Simulation summary

Ge-O bond breaking by HCl(aq) in GeO2 modeled as a GeCl3-OGeH3 cluster, microsolvated by 3 additional H2O, c(preassociated etchant) = 1 mol/L, associative path
functional: LC-ωPBE-D3(BJ)/SMD//B3LYP-D4
remark: this method missed its lab check; the change with temperature is unreliable
log₁₀(k_TST/s⁻¹) per bond (80 °C, [preassociated etchant] = 1 M): 3.2

Si30C10O55H30 model of organosilicate glass (SiCOH) with a methyl-to-silicon ratio of 1:3, reaction Si-O + H2O → Si-OH + H-O of one molecule with one Si-O bond, breaking one 1.62 Å bond, chosen for its low saddle-point energy, between an attacked Si with 4 O ligands and a leaving O linking 2 Si at an angle of 122°
functional: PBE0-D3(BJ) on r2SCAN+rVV10 geometries
remark: barely checked against measurements; the glass is a bond-switching model; probably about 0.2 eV too low, to judge by coupled cluster on molecules
energy of the transition state with respect to the separated reactants (free molecule and glass): 0.59 eV
activation barrier ΔE‡ referenced to the molecule's most stable precursor state at the bond: 0.97 eV

HCOOH adsorbed on diamond(100)-(2×1), with one H on each dimer atom, coverage 0.99 per nm², intact
functional: ωB97M-V//r2SCAN+rVV10
remark: not checked against measurements
binding energy to the surface (negative if bound): -0.28 eV

β-N4Si3, nearest-neighbor O(i)–Al(Si) pair, charge +1, spin 1, about C1 symmetry, nucleus: Si with 4 N at 1.72 to 1.74 Å, 3.49 Å from the atom with the most spin
functional: r2SCAN on HSE06 geometries
net unpaired spin inside the atomic Voronoi polyhedron: 0.003 electrons

amorphous In-Ga-Zn oxide (In:Ga:Zn = 1:1:2), O atom (bonded to 1 In, 1 Ga and 2 Zn; 3.06 Å from the defect) at interstitial H (charge -1; as H on metal; nearest metals In at 1.8 Å, In at 2.0 Å, In at 2.9 Å, Zn at 3.0 Å and Zn at 3.0 Å)
functional: HSE06 on r2SCAN geometries
remark: such values missed their lab check; a learned potential made the glass; usually not the lowest form at this charge; includes a lasting rearrangement of the glass
electric quadrupole coupling constant C_Q of the O-17 nucleus: -2.15 MHz

Ru(0001) (clean surface), reaction Mo(cht)(CO)3 → Mo(cht)(CO)2* + CO* (Mo(cht)(CO)3 = tricarbonyl(cycloheptatriene)molybdenum), 1.01 nm² supercell
functional: r2SCAN+rVV10
d_TS(Mo–C) of the bond cleaved in the reaction: 3.02 Å
minimum possible magnitude of the transition state's imaginary frequency: 96 1/cm

Rb2Sb4Zn5 [Cmcm], structure optimized with r2SCAN, axes chosen so that c > a > b
functional: r2SCAN + Boltzmann transport with a constant mean free path
remark: this method missed its lab check; without dispersion, so weakly bound layers or chains may lie too far apart; its Fermi surface is small, so slight doping could change this greatly; it has a gap, or nearly one, in some functional, so may be no metal; a component's sign depends on the scattering that is assumed; the bands' parts of the mean Hall coefficient nearly cancel, so unequal scattering could change even its sign; so anisotropic that a polycrystal's value can lie far from the mean
ordinary R_H (B ∥ a, B → 0, 295 K): -463 ×10⁻¹⁰ m³/C
initial slope dρ_H/dB of the ordinary Hall resistivity for B ∥ b at 295 K (negative if electron-like): -332 ×10⁻¹⁰ m³/C
ordinary Hall resistivity per unit field ρ_H/B at 295 K for weak B along c (negative for electron-like conduction): 244 ×10⁻¹⁰ m³/C
ordinary ⟨R_H⟩ (295 K, B → 0, orientation average): -184 ×10⁻¹⁰ m³/C

hydroxylated monoclinic HfO2(-111), with 2.3 terminal OH and 2.3 bridging OH per nm², reaction O-H* + HfCp(NMe2)3 → O-Hf(C5H5)(NMe2)2* + HNMe2 (first ligand exchange), 1.31 nm² cell
functional: RPBE//r2SCAN+rVV10
remark: r2SCAN+rVV10 missed its lab check on barriers; a barrierless path may exist; a higher saddle may lie on the way; a lower path may exist; includes a rearrangement after desorption
energetic span of the reaction path, desorption included (largest rise from any state to a later one): 2.47 eV

substitutional silicon impurity on a host site 2.2 Å below the stepped (211) face of rhodium
functional: BEEF-vdW on rescaled rev-vdW-DF2 geometries
remark: the same calculation in rev-vdW-DF2 missed its lab check on pure metals
formation energy of substitutional Si on the Rh site (referenced to the elemental solids): -1.58 eV
E_segr from a like site at 4.5 Å depth to this site (negative if exothermic): -0.43 eV

hydrogen-terminated silicon (100)-(2×1) with singly capped dimer atoms and 3.4 × 10¹⁴ cm⁻² of bromine in place of hydrogen, recoil ejection of Br from the surface, outermost Br atom with 1 Br-Si bond to the surface, 5.018 eV recoil along the outward surface normal, 1.18 nm² cell, 0 K, single trajectory
functional: r2SCAN molecular dynamics
sphere-integrated magnetic moment on the Br after 16.19 fs: 0.00 μB
sphere-integrated magnetic moment on the Br after 31.59 fs: 0.00 μB
sphere-integrated magnetic moment on the Br after 53.59 fs: 0.00 μB
sphere-integrated magnetic moment on the Br after 77.79 fs: 0.00 μB
sphere-integrated magnetic moment on the Br after 110.79 fs: 0.44 μB

second transition state of Ge-O bond rupture in the wet etching of SiGe by aqueous HF2⁻ (cluster model GeH2(SiH3)-OH), 3 further explicit waters, etchant at 1 mol/L, associative path; at this point: 2 H transfers
functional: B3LYP-D4/C-PCM
Ge(central)–O(leaving) bond length: 2.023 Å
magnitude of the imaginary vibrational frequency: 352 1/cm

non-crystalline SiOCN with 11 atom % H (represented by Si40O40N18C10H14), reaction Si-N + HCl → Si-Cl + H-N of one molecule with one Si-N bond, single site selected for low E_TS, d(Si–N) = 1.69 Å, attacked Si bonded to 2 O + 2 N, leaving N to 1 H + 2 Si at θ = 117°, 135° from this bond
functional: r2SCAN+rVV10
remark: the glass is a bond-switching model; the attacked bond doesn't fully break
ZPE-corrected minus uncorrected reaction energy (both measured from the free gas and the empty glass): 0.19 eV

Ru at the Σ5 symmetric tilt grain boundary on the (210) plane with [001] tilt axis in fcc Cu, solute coverage of one atom per 0.86 nm²
functional: DFT-r2SCAN
remark: only its sign was checked against measurements
Rice-Wang embrittlement energy per solute atom, signed negative for embrittlers and positive for cohesion enhancers, solute not redistributed after cleavage: 0.87 eV
ΔW_sep per unit area, no solute redistribution after cleavage: 0.16 J m-2

wurtzite AlN with 8.33% Zn and 8.33% Ti on the cation sublattice, (0001) film, +2% epitaxial strain, one Al40Zn4Ti4N48 SQS supercell
functional: DFT-PBEsol
remark: the same calculation in r2SCAN+rVV10 missed its lab check
high-frequency dielectric constant perpendicular to the c axis: 5.18
extraordinary component of the high-frequency dielectric tensor, E ∥ c: 5.65

α-quartz SiO2(0001) with an initial geminal silanol density of 9.7 OH nm⁻², following HCl adsorption at 0.7 nm⁻², 1.44 nm² surface cell
functional: RPBE//r2SCAN+rVV10
shift of the vacuum level from the unmodified surface, relative to the potential deep in the slab: 0.14 eV

alpha-Al2O3 [R-3c], nearest-neighbor V(O)–N(O) pair, charge +2, spin 1/2, about C1 symmetry, nucleus: Al with 4 O at 1.75 to 1.96 Å and 1 N at 1.86 Å, 1.86 Å from the atom with the most spin
functional: r2SCAN on HSE06 geometries
net unpaired spin inside the atomic Voronoi polyhedron: -0.006 electrons

W_In + H near the interface of amorphous HfO2 on amorphous In3GaZn2O8, d_int = 6.6 Å (in a-In3GaZn2O8, from interface #1)
functional: DFT-HSE06
remark: one site in one model; one charge is only metastable; the glass itself may hold the carrier; this method missed its lab check
(+4/+3) charge transition level above the VBM of amorphous In3GaZn2O8: 2.39 eV

O2Zr [Pca2_1], Cl(i)
functional: DD-RSH-CAM
remark: the guest may have taken a host atom's site
r_min(Cl–Zr), charge state q = +1: 2.39 Å
r_min(Cl–Zr), charge state q = -1: 2.39 Å
r_min(Cl–Zr), charge state q = -2: 2.41 Å

non-crystalline InGaZnO4 formed by cooling at 3 kelvin per picosecond, In atom (bonded to 5 O; 1.97 Å from the defect) at an O vacancy (charge +2; the missing O was bonded to 2 In, 1 Ga and 1 Zn; nearest metals In at 2.0 Å, Zn at 2.1 Å, Ga at 2.3 Å, In at 2.8 Å and In at 2.8 Å)
functional: DFT-r2SCAN
remark: not checked against measurements; a learned potential made the glass; includes a lasting rearrangement of the glass; without the cell's charged background, about 0.2 eV higher per unit of positive charge; with the core hole its sign may differ
initial-state In 1s core-level binding energy shift relative to the In average in the defect-free film: -0.03 eV
In 1s binding energy shift without final-state effects, relative to the same atom in the absence of the defect: -0.03 eV

beta-Ga2O3 [C2/m], B migration by the vacancy mechanism, path: the lowest for long-range travel along one line, on Ga's site, paired with a vacancy of Ga, charge -3
functional: DFT-HSE06
remark: not checked against measurements
migration energy barrier: 2.17 eV

layer of adsorbed (CH3)3CN on silicon-terminated TaSi2 (10-12), surface cell area 2.04 nm²
functional: r2SCAN+rVV10//rev-vdW-DF2
remark: not checked against measurements
average formation energy per adsorbate at a coverage of 0.5 nm⁻², relative to gas-phase CH4, NH3 and H2: 1.87 eV
average formation energy per adsorbate at a coverage of 1.0 nm⁻², relative to gas-phase CH4, NH3 and H2: 1.89 eV
average formation energy per adsorbate at a coverage of 1.5 nm⁻², relative to gas-phase CH4, NH3 and H2: 1.98 eV
average formation energy per adsorbate at a coverage of 2.0 nm⁻², relative to gas-phase CH4, NH3 and H2: 1.99 eV
average formation energy per adsorbate at a coverage of 2.5 nm⁻², relative to gas-phase CH4, NH3 and H2: 2.04 eV
average formation energy per adsorbate at a coverage of 2.9 nm⁻², relative to gas-phase CH4, NH3 and H2: 2.13 eV

a-InGaZnO (In:Ga:Zn = 5:1:6), O atom (neighbours Zn at 1.93 Å (which has 4 O), In at 2.03 Å (6 O), In at 2.25 Å (6 O)), no defects, quench #4, broadening = 1 eV, energy calibrated to expt. ZnO peak
functional: r2SCAN with a full core hole
remark: such values missed their lab check; a learned potential made the glass
O K-edge onset energy (σ = 0.25 Mb): 531.11 eV
O K-edge XAS centroid (528–548 eV): 538.25 eV
E_peak (O K-edge XAS, peak 1 of 2): 534.2 eV
energy of the 2nd of 2 peaks in the O K-edge XANES: 538.1 eV

gas-phase abstraction pathway from SiH2Cl2 + NH2 to SiHCl2 + NH3
functional: ωB97X-D3(BJ)
length of the reacting Si–H bond in the first reactant: 1.47 Å
Mayer bond index for the Si-H bond that reacts in the first reactant: 0.94
net charge on the Si atom in reactant 1 by Hirshfeld partitioning: 0.35 e

single Ga adatom on clean GaN(10-10)
functional: transition-state theory on HSE06//r2SCAN+rVV10 with r2SCAN+rVV10's prefactor
remark: the same calculation in r2SCAN+rVV10 missed its lab check on barriers; the prefactor is assumed, and may be tenfold off
k_hop per path along the easiest direction (T = 25 °C): 23000 s⁻¹
k_hop per path along the easiest direction (T = 100 °C): 1e+06 s⁻¹
k_hop per path along the easiest direction (T = 250 °C): 7.8e+07 s⁻¹
k_hop per path along the easiest direction (T = 400 °C): 8.6e+08 s⁻¹